compound & space group & system & theory & remark & result \\
\hline
reaction chd* → cyclo[CH2CHCHCHCHCH]* + H* on Al/Ru-terminated RuAl(110) & - & chd: 1,3-cyclohexadiene & harmonic transition-state theory on rev-vdW-DF2 & this method missed its lab check on barriers & log10(k_f/s⁻¹) at 200 °C 11.7; log10(k_f/s⁻¹) at 300 °C 11.9; log10(k_f/s⁻¹) at 400 °C 12.0; log10 of the reverse reaction rate per site in s⁻¹ at unit coverages and 300 °C 6.9; log₁₀ of the surface reaction probability per collision from the gas phase at 300 °C 0.0 \\
monoclinic hafnium oxide & P2₁/c & defect pair of a substitutional Sn impurity at the Hf site and a substitutional S impurity at the O site (SnHf–SO), O site (3 × Hf, 2.04–2.14 Å), q = 0 & DFT (r2SCAN) & such values missed their lab check, which had only other elements; the frozen core may make Hf's shifts 10 to 20% too large & initial-state chemical shift of the hafnium 4f binding energy for one atom 3.1 Å from the centre of the defect, referenced to the perfect lattice -0.07 eV; initial-state chemical shift of the hafnium 4f binding energy for one atom 3.2 Å from the centre of the defect, referenced to the perfect lattice 0.00 eV; initial-state chemical shift of the hafnium 4f binding energy for one atom 3.3 Å from the centre of the defect, referenced to the perfect lattice 0.02 eV \\
otherwise H-covered Si(001)-2×1 & - & reaction B(CH3)3(g) → B(CH3)2* + CH3* (dissociative adsorption) at neighbouring atoms of two dimers in one row (bare Si and bare Si), 2.36 nm² cell & r²SCAN+rVV10 & - & zero-point energy correction to the activation energy from the adsorbed state 0.01 eV; zero-point energy correction to the transition-state energy relative to the separated reactants -0.04 eV; zero-point correction to E_ads before reaction -0.05 eV; ZPE(product) − ZPE(separated reactants) 0.01 eV \\
theta-alumina & - & substitutional Mg impurity at the Al site (MgAl), charge +1, spin 1, on the Al site with 6 O at a mean 1.93 Å, about Cs symmetry, nucleus: O with 2 Al at 1.83 to 1.97 Å and 1 Mg at 2.11 Å, with the most spin, mean of 2 alike & PBEsol on HSE06 geometries & - & isotropic part of the ¹⁷O hyperfine tensor -9.54 MHz; axial component of the ¹⁷O hyperfine tensor, (A∥ − A_iso)/2 -34.8 MHz; ¹⁷O quadrupole coupling constant -6.65 MHz; local spin population from Voronoi analysis 0.472 electrons \\
Al3Sc & Pm-3m & L12 structure, under a constant hydrostatic pressure of 8 GPa, in tension along [100], other stresses relaxed, stress and strain counted from the hydrostatic state & DFT-PBEsol & - & true stress at 15% tensile strain 20.3 GPa \\
β-Si3N4(0001) with 6.0 F and 6.0 NH per nm² & - & etch step (*N)SiF3 + HCl(g) → *NH + SiClF3(g) (HCl breaking the last Si-N back bond; once the site has reacted with 2 HF), 1.50 nm² cell & rev-vdW-DF2//r²SCAN+rVV10 & not checked against measurements & E_ads of the reactant (negative if bound) -0.26 eV; energy of reaction for infinitely separated reactants and products -0.30 eV; ΔE_rxn from isolated reactants to adsorbed products (before desorption) -0.57 eV; energy required to desorb the volatile reaction product 0.27 eV \\
the gas-phase dissociative electron attachment e⁻ + LaH(OiPr)2 → LaH(OiPr)⁻ + OiPr & - & - & B2GP-PLYP-D3(BJ)//ωB97X-D3(BJ) & not checked against measurements & thermodynamic energy threshold E_thr at 0 K 4.25 eV \\
amorphous InGaZnO4 with 6.9 OH per nm² & - & band of the wag of CH2 bonded to C and N (mixed with the umbrella of CH3 bonded to C; 2 modes per cell) at the reacting site before the step O-SiH2(NEt2)* + H2O → O-SiH2(OH)* + HNEt2 (earlier: SiH2(NEt2)2 binds at O-H and loses NEt2 as HNEt2), 1.2 nm² cell & r²SCAN+rVV10 & not checked against measurements; one small patch, and a learned potential made the glass & IR intensity per cell with the field normal to the surface 8.6 km/mol \\
aqueous cleavage of the Si-Si bond of Si(OSiH3)2(SiH3)-SiH3 (a cluster model of silicon under its native oxide) by F⁻ & - & extra explicit waters: 3, etchant: 1 M, mechanism: associative & r²SCAN-D4/SMD//B3LYP-D4 & this method missed its lab check; no saddle was found, so a constrained structure stands in for it; in ωB97M-V/SMD it lies below a neighboring minimum, so is no barrier from that side & first transition-state free energy referenced to the reactants at infinite separation (silicon–fluorine bond formation, 25 °C) 21.3 kJ/mol \\
reaction Co(tmeda)Cl2* → Co(CH3N(CH2)CH2CH2N(CH3)CH3)Cl2* + H* on Si-terminated CoSi2(111) & - & tmeda: tetramethylethylenediamine & r²SCAN+rVV10//rev-vdW-DF2 & this method puts whole depositions too far uphill & reaction energy relative to isolated adsorbed species, without coadsorbate interactions 0.46 eV \\
amorphous In-Ga mixed oxide with a molar In-to-Ga ratio of 1:5 & - & O atom (bonded to 2 In and 2 Ga; 3.85 Å from the defect) at an O vacancy holding two H (charge 0; as two H on metals; the missing O was bonded to 1 In and 2 Ga; nearest metals Ga at 2.0 Å, In at 2.0 Å, Ga at 2.4 Å, Ga at 3.0 Å and Ga at 3.2 Å) & HSE06 on r²SCAN geometries & such values missed their lab check; a learned potential made the glass & NQCC C_Q for ¹⁷O -2.12 MHz \\
gallium phosphide (GaP) & F-43m & S substituting for P at the P-core Lomer edge dislocation, Burgers vector 1/2⟨110⟩, line along ⟨110⟩, glide plane (001), core structure: 5/7 ring, one defect per 15.4 Å of line & DFT (r2SCAN) & the crystal between the cell's cores is strongly sheared & nearest-neighbor distance of S at the dislocation core, charge state +1 2.31 Å; Löwdin charge on S at the dislocation core in charge state +1 -0.05 e; core-centre distance of the minimum-energy site, charge +1 3.8 Å; Voronoi excess volume, before segregation, of its most favourable core site at charge +1 -10.9 % \\
gallium nitride (GaN) & - & defect pair of a substitutional P impurity at the N site and a substitutional Ca impurity at the Ga site (PN–CaGa), most stable configuration of each charge state & DFT (r2SCAN) & not checked against measurements & relaxation volume (charge state +1, electron reservoir at the VBM) 24.3 Å³; trace of the relaxation volume tensor for q = +1, E_F at the CBM 30.0 Å³; slope of defect formation energy vs. (001) biaxial tensile strain, charge state +1, Fermi level at VBM -439 meV/%; rate of change of the formation energy with uniaxial-stress tensile strain along [100], q = +1, Fermi energy at the valence band edge, lowest value over orientations -236 meV/%; upper limit over orientations of the formation energy vs. tensile strain slope, uniaxial stress along [100], charge +1, Fermi energy at the valence band edge -29 meV/% \\
gallium arsenide (GaAs) & - & substitutional Mn impurity at the Ga site (MnGa), charge -1, spin 5/2, about Td symmetry, nucleus: Mn with 4 As at 2.51 Å, part of the defect and with the most spin & DD-PBE0 on HSE06 geometries & - & local spin population from Voronoi analysis 4.535 electrons \\
As vacancy near the interface of Al₀.₂₅Ga₀.₇₅As strained in-plane to the GaAs(001) lattice & - & 6.4-Å depth into GaAs relative to interface 1, bonded to 4 Ga atoms & DFT (r2SCAN) & one site in one model; a metastable level in HSE06; the same calculation in HSE06 missed its lab check & (+1/0) charge transition level above the VBM of GaAs 0.48 eV; (0/-1) charge transition level above the VBM of GaAs 0.42 eV \\
amorphous In-Ga-Zn oxide (In:Ga:Zn = 2:1:2) & - & O atom (bonded to 2 In and 1 Ga; 2.74 Å from the defect) at an O vacancy holding two H (charge 0; as two H on metals; the missing O was bonded to 3 In and 1 Zn; nearest metals In at 2.0 Å, Zn at 2.1 Å, In at 2.2 Å, In at 2.3 Å and Zn at 3.6 Å) & DFT (r2SCAN) & not checked against measurements; a learned potential made the glass; with the core hole its sign may differ & initial-state O 1s core-level shift (CLS) from the mean O binding energy in the defect-free film 0.06 eV; initial-state ΔBE(O 1s) vs. the same atom without the defect -0.22 eV \\
SiH₂I₂* ⟶ SiH₂I* + I* on a 8.9 nm⁻² Cl-precovered, Si-terminated IrSi(011) surface (b < a < c) & - & surface cell area 1.57 nm² & r²SCAN+rVV10//rev-vdW-DF2 & the same calculation in rev-vdW-DF2 missed its lab check on clean surfaces' barriers; DFT didn't follow the whole path & E_TS − E(separately adsorbed products) 2.15 eV \\
oxidation of the Ge-Ge bond in the GeH(GeH₃)(OH)-GeH₃ cluster (a model for germanium) by H₂O₂ in the presence of NH₃ in aqueous medium & - & cluster + 3 explicit waters, 1 mol dm⁻³ etchant as a preassociated complex, competing non-lowest path, multistep oxidation & LC-ωPBE-D3(BJ)/SMD//B3LYP-D4 & this method missed its lab check; ωB97M-V's barriers for Ge and SiGe are far above those from measured etch rates & free energy of activation ΔG_act (25 °C, max. rise from reactants or any prior minimum) 141.9 kJ/mol \\
bare (111)-oriented palladium surface & - & surface Pd atom (bonded to 9 Pd, and to O of the adsorbate; 0.1 Å above the adsorbate-free surface's top heavy atom) beside intact adsorbed iPrOH, surface concentration Γ = 0.95 nm⁻² & PBEsol ΔSCF on r²SCAN+rVV10 geometries & - & Pd 3d5/2 binding energy (referenced to the Fermi level, calibrated to one measured line) 334.92 eV; ΔBE(Pd 3d5/2) vs. the substrate peak -0.17 eV \\
RuO₄* → RuO₃* + O* on a RuSi(110) slab (CsCl type, Ru/Si-terminated) with a preadsorbed O coverage of 12.3 nm⁻² & - & surface cell area 0.97 nm² & RPBE//rev-vdW-DF2 & the layer has a lower arrangement that the search missed; the barrier may be too high, as the path starts above the reactants' lowest state; the surface itself rearranges; the layer rearranges into a higher form than its reference, and a lower one may exist; the search may have missed a lower arrangement of the layer; may include a further rebuilding of the surface; any barrier to entering the layer is left out; an earlier saddle may be higher & apparent activation barrier, referenced to the gas-phase reactant -1.41 eV \\
the reaction MoBr4* → MoBr3* + Br* on Mo(110) precovered with 10.7 O per nm² & - & 1.12 nm² cell & harmonic transition-state theory on r²SCAN+rVV10//rev-vdW-DF2 & the same calculation in rev-vdW-DF2 missed its lab check on clean surfaces' barriers; a bond is so stretched that an adsorbate may be little more than its pieces; the layer rearranges into a higher form than its reference, and a lower one may exist; it may split as it lands; the layer has a lower arrangement that the search missed; may be too fast, as any rise to the separated fragments isn't counted & log10(k_f/s⁻¹) at 200 °C 11.7; log10(k_f/s⁻¹) at 300 °C 11.9; log10(k_f/s⁻¹) at 400 °C 12.0 \\
Si/Au(111) (single adatom) & - & - & DFT-PBEsol & not checked against measurements & E_b of the adatom relative to the free atom (negative = bound) -4.632 eV \\
3C-silicon carbide & F-43m & defect pair of a Si monovacancy and a substitutional P impurity at the Si site (VSi–PSi), 3C polytype, charge -1, spin 1, about Cs symmetry, nucleus: P with 4 C at 1.70 to 1.85 Å, part of the defect, 3.71 Å from the atom with the most spin & PBEsol on HSE06 geometries & - & local spin population from Voronoi analysis -0.002 electrons \\
vapor-phase ligand metathesis of RhCl₃ with GeH₄ giving RhHCl₂ and GeH₃Cl & - & - & CCSD(T)//ωB97X-D3(BJ) & not checked against measurements; a ground state's spin is unsure; a lower saddle may exist; its basis overbinds saddles with such heavy atoms, so the barrier is probably too low & ΔH_TS (298 K, singlet, step 1 of 2, vs. separated reactants) -49.6 kJ/mol \\
amorphous indium gallium zinc oxide with an atomic ratio of In:Ga:Zn = 1:4:1 & - & O atom (bonded to 2 In and 1 Ga at 1.84 to 2.21 Å), pristine, quenched model 6 & LAK on r²SCAN geometries & such values missed their lab check; a learned potential made the glass & NQCC C_Q for ¹⁷O 4.37 MHz \\
NbOI₂-structured monolayer ZrOF₂ & - & high-symmetry nonpolar form, relaxed lattice & r²SCAN+rVV10 & not checked against measurements; it has no polar well & E − E_polar 0.0 meV per 8-atom cell \\
amorphous In-Zn mixed oxide with a molar In-to-Zn ratio of 1:3 & - & Zn atom (bonded to 4 O; 3.46 Å from the defect) at an O vacancy holding one H (charge -1; as H on metal; the missing O was bonded to 3 In and 1 Zn; nearest metals In at 1.6 Å, In at 2.0 Å, Zn at 2.3 Å, In at 2.7 Å and In at 3.6 Å) & DFT (r2SCAN) & such values missed their lab check; a learned potential made the glass; it may ionize in a larger cell; metals trap two of the electrons, and in HSE06 such forms are almost never as stable as charge +1 & electric quadrupole interaction constant C_Q(⁶⁷Zn) 25.4 MHz; quadrupole asymmetry parameter η 0.34 \\
adsorbed TaCl₅ on the silicon-terminated (10-12) surface of TaSi₂ already bearing 6.5 CH₃ per square nanometer & - & surface cell area 1.53 nm² & optB88-vdW//rev-vdW-DF2 & the same calculation in rev-vdW-DF2 missed its lab check on clean surfaces; the surface itself rearranges; the clean surface was searched harder than the layer; it binds differently on the clean surface & change in adsorbate binding energy from the clean surface (positive = weakened, negative = strengthened) 0.84 eV \\
Pt on Si's site near the interface of pseudomorphic Si0.75Ge0.25 on Si(001) & - & 1.9 Å on the Si side of interface 1, site bonded to 4 Si atoms & DFT (r2SCAN) & one site in one model; shallow levels aren't counted & preferred charge state in the p-type limit (Fermi level at the Si₀.₇₅Ge₀.₂₅ VBM) 0.00 e; q (E_F at Si₀.₇₅Ge₀.₂₅ CBM) -1 e \\
additional manganese atom in the amorphous HfSiO₄ matrix & - & charge state q = +2, arithmetic mean over cells & DFT (r2SCAN) & not checked against measurements; a learned potential made the glass & ΔE‡ for 10 Å migration from the lowest-energy site 1.73 eV \\
third transition state in the aqueous oxidation of the Si-Si bond of Si(AsH2)(SiH3)(OH)-SiH3 (a cluster model of silicon with arsenic) by H2O2 & - & 3 further explicit waters, etchant at 1 mol/L, multistep oxidation; at this point: Si-O forms, Si-Si breaks, O-O breaks and 3 H transfers & ωB97M-V/SMD//B3LYP-D4 & - & WBI of the Si–Si bond to the leaving group 0.70; IAO net charge q(Si) of the central atom 0.80 e; intrinsic atomic orbital (IAO) charge of the departing silicon 0.29 e \\
self-supporting (101)-cut sheet of tetragonal anatase (I41/amd) TiO₂ made up of 6 layers of cations & - & 2×1, bare, 1 Ca for Ti and 1 O vacancy per cell (39 Å²), dopants in the cation layer just beneath the outermost one & r²SCAN+rVV10 & not checked against measurements; the k-mesh can miss a band edge & IE (dopant-side face) 7.66 eV; ionization energy I of the face farther from the dopants 7.71 eV; E_vac − E_CBM at the surface near the dopants 4.97 eV; electron affinity χ on the far side of the film 5.03 eV; calculated band gap (counting any surface states) 2.7 eV \\